r2SCAN+rVV10 predicts that Y2Zr3Si4 [P21/c] has a density of 5.19 g/cm³, an energy above competing phases of -25 meV/atom, a cohesive energy of 6.06 eV/atom and a states at Fermi level of 0.61 per eV per atom. DFT-r2SCAN predicts that CuHfSi2 [P4/nmm, No. 129] (remark: with most of the surface rearranged) has an elongation of the equilibrium shape of 1.06, a flatness of the equilibrium shape of 1, a share of the equilibrium shape on its main form of face of 39 %, a mean surface energy of the equilibrium shape of 1.75 J/m², a formation energy of a 5 nm particle of -0.268 eV per atom and a sphericity of the equilibrium shape of 0.95. DFT-PBEsol predicts that La2Ni2Zn [Immm, No. 71] has a volume of 19.6 Å³ per atom. DFT-r2SCAN predicts that a (100)-oriented AlCoSi surface [P21/m, No. 11] (NSP calculation) has a surface energy of 1.36 J/m². DFT-r2SCAN gives K2PtSe2 [Immm, No. 71] an electronic permittivity by r2SCAN of 5.56. DD-r2SCANH with spin-orbit coupling predicts that Cd3BeSe4 [I-42m] has a calculated band gap of 2.29 eV. the study of adsorption in HSE06 (starting from r2SCAN's structures) gives the (001) surface of Sc3MgAg4 [P4/mmm] an adsorption energy of O by HSE06 of -1.351 eV. r2SCANh gives Al3C6Ti4 [P63/mmc, No. 194] a net moment of 0.00 μB per atom.